{"compound": "pristine (100) surface of TiN", "system": "reaction InMe3 → InMe2* + Me* (InMe3 = trimethylindium) at a full inhibitor layer of butanethiol (bound by BuSH → C4H9S* + ½ H2; 5.6 per nm²), less one molecule per cell,, 1.78 nm² of surface per supercell", "method": "optB88-vdW//r²SCAN+rVV10", "remark": "not checked against measurements; other bonds change too; the inhibitors move aside, over an unknown barrier; the reference layer relaxed to a lower form", "reaction energy (from the separated reactants to the adsorbed products) [eV]": 0.16}
{"compound": "methylated a-SiO2 representing SiOCH, with surface densities of 2.8 nm⁻² for Si-CH3 and 1.4 nm⁻² for OH", "system": "reaction O-[C3H9Si]* + Si(OH)(OtBu)3 → O-Si(OtBu)3* + [C3H9Si]OH (Si(OH)(OtBu)3 = tris(tert-butoxy)(hydroxy)silane) at a full inhibitor layer of (dimethylamino)trimethylsilane (bound by SiMe3(NMe2) + H* → SiC3H9* + C2H7N; 0.7 per nm²), 1.45 nm² of surface per supercell", "method": "rev-vdW-DF2//r²SCAN+rVV10", "remark": "not checked against measurements; a higher saddle may lie on the way; from a constrained structure, not a true saddle; one patch of a glass that a learned potential made; the slab may have a lower form", "transition-state energy (relative to the separated reactants) [eV]": 2.49, "activation barrier (from the adsorbed state) [eV]": 3.37}
{"compound": "Si(100)(2×1) saturated with one NH2/H pair per dimer (all NH2 on one side of the row)", "system": "reaction [C4H9S]* + Ru(EtCp)2 → EtCp* + [C4H9S]Ru(EtCp) (Ru(EtCp)2 = bis(ethylcyclopentadienyl)ruthenium) at a full inhibitor layer of butanethiol (bound by BuSH + NH2* → C4H9S* + NH3; 3.4 per nm²), less one molecule per cell,, 1.18 nm² of surface per supercell", "method": "r²SCAN+rVV10", "remark": "not checked against measurements", "reaction energy (from the separated reactants to the separated products) [eV]": 2.37}
{"compound": "bare Ru(0001)", "system": "reaction [C6H4FN]H* + Ru(EtCp)2 → [C6H4FN]Ru(EtCp)* + EtCpH (Ru(EtCp)2 = bis(ethylcyclopentadienyl)ruthenium) at a full inhibitor layer of FC6H4NH2 (bound by FC6H4NH2 → C6H5NF* + ½ H2; 2.5 per nm²), 1.57 nm² cell, gas at 10 Pa", "method": "transition-state theory on rev-vdW-DF2//r²SCAN+rVV10", "remark": "not checked against measurements; with estimated vibrations", "log10 of the rate constant of the reaction from the adsorbed state in s⁻¹ (250 °C)": -10.2}
{"compound": "bare cubic TaN(100), distorted", "system": "reaction Hf(NMe2)4 → C8H23HfN4* + H* (by C-H scission, with the H going to the surface's N; Hf(NMe2)4 = tetrakis(dimethylamido)hafnium), A = 1.54 nm², P = 10 Pa", "method": "transition-state theory on r²SCAN+rVV10", "remark": "this method missed its lab check on sticking probabilities; a structure isn't fully relaxed; includes a rearrangement of the surface; the ideal slab's distortion is peculiar to this cell; with estimated vibrations", "log10 of the prefactor of the reaction from the adsorbed state in s⁻¹ (250 °C)": 11.3, "log10 of the rate constant of the reaction from the adsorbed state in s⁻¹ (250 °C)": -1.5}
{"compound": "OH-terminated amorphous HfO2 (6.7 OH nm⁻²)", "system": "reaction C8H11O3Si* + H2O → C8H12O3Si + OH* at a full inhibitor layer of trimethoxy(phenyl)silane (bound by SiPh(OMe)3 + H* → SiC8H11O2* + CH4O; 2.5 per nm²), 1.19 nm² of surface per supercell", "method": "ωB97M-V//r²SCAN+rVV10", "remark": "r2SCAN+rVV10 missed its lab check on layers' densities and losses; one patch of a glass that a learned potential made", "reaction energy (from the separated reactants to the adsorbed products) [eV]": 0.39, "reaction energy (from the separated reactants to the separated products) [eV]": 1.26, "desorption energy of the gaseous product [eV]": 0.87}
{"compound": "Cu (111), bare", "system": "tetrakis(dimethylamido)hafnium adsorbed on a full inhibitor layer of butyltrihydroxysilane (bound by Si(nBu)(OH)3 → SiC4H11O3* + ½ H2; 5.4 per nm²), 1.48 nm² of surface per supercell", "method": "optB88-vdW//r²SCAN+rVV10", "remark": "not checked against measurements; the reference layer relaxed to a lower form", "molecular adsorption energy (negative if bound) [eV]": -0.72}
{"compound": "W (110), bare", "system": "H2O adsorbed on a full inhibitor layer of CF3COOH (bound by CF3COOH → C2OF3* + O* + ½ H2; 3.4 per nm²), 1.48 nm² of surface per supercell", "method": "transition-state theory on r²SCAN+rVV10", "remark": "this method missed its lab check on layers' densities and losses", "Arrhenius activation energy of molecular desorption (250 °C) [eV]": 0.80, "log10 of the prefactor of molecular desorption in s⁻¹ (250 °C)": 16.1, "log10 of the rate constant of molecular desorption in s⁻¹ (150 °C)": 6.6, "log10 of the rate constant of molecular desorption in s⁻¹ (250 °C)": 8.4, "log10 of the rate constant of molecular desorption in s⁻¹ (350 °C)": 9.6, "log10 of the rate constant of molecular desorption in s⁻¹ (450 °C)": 10.5}
{"compound": "bare Mo(110)", "system": "reaction MoO2Cl2 → MoOCl2* + O* at a full inhibitor layer of 1-octanethiol (bound by OctSH → C8H17S* + ½ H2; 5.9 per nm²), less one molecule per cell,, 1.54 nm² cell", "method": "optB88-vdW//r²SCAN+rVV10", "remark": "not checked against measurements; its electronic state is in doubt; the inhibitors move aside, over an unknown barrier; the reference layer relaxed to a lower form; the top may be a constrained point on the way into the layer", "transition-state energy (relative to the separated reactants) [eV]": -0.27, "shift of the transition-state energy by the inhibitor (inhibited less uninhibited surface, each at its best site) [eV]": 4.36}
{"compound": "Co (0001), bare", "system": "reaction C5H14NSi* + H2O → SiMe3(NMe2) + OH* at a full inhibitor layer of (dimethylamino)trimethylsilane (bound by SiMe3(NMe2) → SiC5H14N* + ½ H2; 2.0 per nm²), 1.47 nm² of surface per supercell", "method": "r²SCAN+rVV10", "remark": "this method missed its lab check on layers' densities and losses", "activation barrier (from the adsorbed state) [eV]": 0.87, "transition-state energy (relative to the separated reactants) [eV]": 0.39, "largest barrier from a minimum on the path itself [eV]": 1.01, "reaction energy (from the separated reactants to the adsorbed products) [eV]": -1.00, "reaction energy (from the separated reactants to the separated products) [eV]": -0.16, "desorption energy of the gaseous product [eV]": 0.84}
{"compound": "hexagonal-phase La2O3(0001) hydroxylated to 10.0 OH groups/nm²", "system": "reaction Ru(tmm)(CO)3 → Ru(tmm)(CO)2* + CO (Ru(tmm)(CO)3 = tricarbonyl(trimethylenemethane)ruthenium), 1.20 nm² of surface per supercell", "method": "rev-vdW-DF2//r²SCAN+rVV10", "remark": "r2SCAN+rVV10 missed its lab check on barriers; a lower path may exist; other bonds change too; the slab has a lower form; the surface has many forms, and lower ones may exist", "transition-state energy (relative to the separated reactants) [eV]": 1.01}
{"compound": "amorphous Si3N4 with 4.3 F and 4.3 NH per nm²", "system": "reaction N-H* + Ru(PhEt)(Et-chd) → N-Ru(Et-chd)(PhEt·H)* (Ru(PhEt)(Et-chd) = (1-ethyl-1,4-cyclohexadiene)(ethylbenzene)ruthenium), 1.16 nm² cell", "method": "HSE06-D3(BJ)//r²SCAN+rVV10", "remark": "not checked against measurements; its edge-sharing tetrahedra may be unusually reactive; one patch of a glass that a learned potential made; the slab has a lower form", "reaction energy (from the separated reactants to the adsorbed products, with the surface annealed) [eV]": -0.21}
{"compound": "OH-terminated amorphous Al2O3 (7.2 OH nm⁻²)", "system": "reaction O-H* + SiPh(OMe)3 → O-SiPh(OMe)2* + MeOH (SiPh(OMe)3 = trimethoxy(phenyl)silane), 2.22 nm² of surface per supercell", "method": "r²SCAN+rVV10", "remark": "this method missed its lab check on barriers; a higher saddle may lie on the way; an unconfirmed saddle; one patch of a glass that a learned potential made; the saddle may be that of another motion; the slab has a lower form", "activation barrier (from the adsorbed state) [eV]": 1.14, "transition-state energy (relative to the separated reactants) [eV]": -0.53}
{"compound": "clean (001) surface of C54-type TiSi2", "system": "reaction [C4H7O]* + Hf(NMe2)4 → NMe2* + [C4H7O]Hf(NMe2)3* (Hf(NMe2)4 = tetrakis(dimethylamido)hafnium) at a full inhibitor layer of butanal (bound by butanal → C4H7O* + H*; 3.8 per nm²), A = 1.57 nm², P = 10 Pa", "method": "transition-state theory on r²SCAN+rVV10", "remark": "not checked against measurements; from a constrained structure, not a true saddle; other bonds change too; the product can fall back, so it assumes a further step that takes 1 s; the slab has a lower form; with estimated vibrations", "log10 of the net rate per site in s⁻¹, ignoring competing reactions (150 °C)": -18.7, "log10 of the net rate per site in s⁻¹, ignoring competing reactions (250 °C)": -19.1, "log10 of the net rate per site in s⁻¹, ignoring competing reactions (350 °C)": -19.4}
{"compound": "adsorbate-free (010) face of NiSi (Miller indices referred to the Pnma cell with b shortest)", "system": "reaction Ru(EtCp)2 → Ru(EtCp)* + EtCp* (Ru(EtCp)2 = bis(ethylcyclopentadienyl)ruthenium) at a full inhibitor layer of butanethiol (bound by BuSH → C4H9S* + H*; 4.4 per nm²), less one molecule per cell,, A = 1.13 nm², P = 10 Pa", "method": "transition-state theory on rev-vdW-DF2//r²SCAN+rVV10", "remark": "not checked against measurements; from a constrained structure, not a true saddle; the reference layer relaxed to a lower form; the slab has a lower form; with estimated vibrations", "log10 of the rate constant of the reaction from the adsorbed state in s⁻¹ (250 °C)": -28.9}
{"compound": "hydroxylated rutile SnO2(110), with 4.7 terminal OH and 4.7 bridging OH per nm²", "system": "reaction O-H* + Ru(EtCp)2 → O-Ru(EtCp)* + EtCpH (Ru(EtCp)2 = bis(ethylcyclopentadienyl)ruthenium) at a full inhibitor layer of (dimethylamino)trimethylsilane (bound by SiMe3(NMe2) + H* → SiC3H9* + C2H7N; 2.3 per nm²), less one molecule per cell,, 1.29 nm² cell, gas at 10 Pa", "method": "transition-state theory on r²SCAN+rVV10", "remark": "not checked against measurements; from a constrained structure, not a true saddle; sensitive to the slab's thickness; the product can fall back, so it assumes a further step that takes 1 s; with estimated vibrations", "log10 of the net rate per site in s⁻¹, ignoring competing reactions (150 °C)": -19.0, "log10 of the net rate per site in s⁻¹, ignoring competing reactions (250 °C)": -15.8, "log10 of the net rate per site in s⁻¹, ignoring competing reactions (350 °C)": -12.6}